Computed values

| formula | space group | system | functional | calculated band gap [eV] | experiment |
|---|---|---|---|---|---|
| In<sub>2</sub>Ga<sub>2</sub>AlAs<sub>5</sub> | R3m | - | DFT (LDA) | 0.00 | - |
| B2 NiAl | Pm-3m | +2% uniaxial strain along [110] | mBEEF | 0.00 | unstrained NiAl (CsCl structure, Pm-3m): band gap = 0 eV (metallic, no gap) |
| MgYZn<sub>2</sub>Al | I-4m2 | - | DFT (LDA) | 0.00 | - |
| LiFeF6 | R-3 | - | DFT-r2SCAN | 2.32 | - |
| Sr2MgP2 | Cmc21 | - | DFT-PBEsol | 1.19 | - |
| TaW<sub>2</sub>B<sub>6</sub> | R-3m | uniaxial strain ∥ [11-20]: -1.5% | DFT-HSE06 | 0.00 | - |
| Ti<sub>6</sub>O | P-31m | - | DFT (LDA) | 0.00 | - |
| RuCoNiAl<sub>3</sub> | P4mm | under biaxial strain of +1% in the (001) plane | DFT-HSE06 | 0.00 | - |